Simulation summary

1. PtNi2B [No. 63]: PBEsol formation energy -0.28 eV/atom